Calculated properties

[LDA] InAl2As3 (P3m1), neutral Al vacancy defect (VAl) (site 4 of 4), 36 atoms/cell (remark: doubtful): net μ_spin per cell = 0.065 Bohr magnetons, largest local spin magnetic moment μ_spin = 0.006 Bohr magnetons
[PBEsol] Hf3Zr2Se10, ultrathin sheet: ionization potential = 5.48 eV
[HSE06] Ag2HgSnS3Te (Cm): calculated largest energy gap near the Fermi level = 0.701 eV, calculated energy of the lowest unoccupied state relative to the highest occupied state = 0.701 eV
[PBEsol] Mn6Fe2Co (Immm): cell volume per atom = 10.7 A^3/atom